Computed values

When Sn₃SeTeS [C2] is calculated with DFT-LDA (remark: doubtful: it includes the strain energy of another functional's geometry), the mixing energy relative to Sn₃SeTe₂ and Sn₃SeS₂ in the Immm structure is 32.78 meV per atom.